Formula & Symmetry & Method & net magnetization [μB per atom] \\
\hline
Fe2Pd3Au & P4/mmm & r2SCAN+SOC & 1.22 \\